Simulation summary

cubic Ba3Co4Ge4 (barium cobalt germanide) [No. 217], V_Ba[0], 33-atom cell, from the pure elements by DFT (PBEsol) => formation energy 2.2 eV
Hf2CoCu3Al2 [P3m1], neutral Cu vacancy (next to 3 Al, 1 Co, 3 Cu and 4 Hf), 32-atom cell, from the pure elements by DFT (r2SCAN) => formation energy 1.5 eV
triclinic Ga6AlSb7 (gallium aluminum antimonide) [No. 1], Ga_Sb[0] (site 2 of 7), 28-atom cell, from the pure elements by DFT (PBEsol) => formation energy 1.2 eV
Y4SnC2Bi [P-6m2], neutral Y vacancy (site 1 of 2), 32-atom cell, from the pure elements by hybrid DFT (HSE06) (remark: doubtful: it includes the strain energy of another functional's geometry) => formation energy 5.0 eV
monoclinic GeSiO4 [No. 14], V_O[0] (next to 1 Ge and 2 Si), 36-atom cell, from the pure elements by MACE-MPA-0+D3(BJ) (machine-learned potential) => formation energy 5.7 eV
monoclinic intermetallic MgAu3Cu [No. 15], Au_Mg[0], 30-atom cell, from the pure elements by DFT (PBEsol) => formation energy 1.3 eV
monoclinic intermetallic Ba3Zn4Ga2 [No. 12], V_Ga[0], 27-atom cell, from the pure elements by hybrid DFT (HSE06) (remark: doubtful: it includes the strain energy of another functional's geometry) => formation energy 1.0 eV
URhSn [P-62m], neutral Sn-on-U antisite, 27-atom cell, from the pure elements by SevenNet-l3i5 (machine-learned potential) => formation energy 0.2 eV
hexagonal Ti4ZnInO2 (titanium zinc indium oxide) [No. 187], V_Ti[0] (site 2 of 2), 32-atom cell, from the pure elements by DFT (r2SCAN) => formation energy 1.2 eV
Zr3TaSe7Te [Cm], neutral Zr interstitial, 36-atom cell, from the pure elements by BEEF-vdW (remark: doubtful: it includes the strain energy of another functional's geometry) => formation energy -1.3 eV
cubic Sc6In2N (scandium indium nitride) [No. 225], V_N[0], 36-atom cell, from the pure elements by optB88-vdW (remark: doubtful: it includes the strain energy of another functional's geometry) => formation energy 5.0 eV
orthorhombic SnClBr [No. 62], V_Br[0], 24-atom cell, from the pure elements by r2SCAN+rVV10 => formation energy 3.2 eV
cubic intermetallic ScIrBi [No. 216], Sc_Ir[0], 24-atom cell, from the pure elements by hybrid DFT (HSE06) (remark: doubtful: it includes the strain energy of another functional's geometry) => formation energy 2.2 eV
hexagonal intermetallic Zr2Pt2GaAl [No. 187], Ga_Zr[0], 36-atom cell, from the pure elements by hybrid DFT (HSE06) (remark: doubtful: it includes the strain energy of another functional's geometry) => formation energy 1.4 eV
In2B2As3Sb [Cm], neutral In vacancy (next to 2 As and 2 Sb), 48-atom cell, from the pure elements by DFT (r2SCAN) => formation energy -0.6 eV
tetragonal Ba8Sb5Te [No. 82], N_i[0], 28-atom cell, from the pure elements by hybrid DFT (HSE06) (remark: doubtful: it includes the strain energy of another functional's geometry) => formation energy 1.6 eV